Compound & Symmetry & Theory & Result \\
\hline
Cs$_{2}$NaC$_{6}$N$_{9}$ & No. 176 & r²SCAN & volume 17.4 Å³ per atom \\
Rh$_{6}$CuZn$_{5}$ & No. 71 & r²SCAN & plasma frequency 5.25 eV; rms Fermi velocity 4.04 ×10⁵ m/s; resistivity times mean free path 8.37 ×10⁻¹⁶ Ω m²; lowest plasma frequency 4.90 eV; highest plasma frequency 5.65 eV; resistivity times mean free path along best axis 7.59 ×10⁻¹⁶ Ω m² \\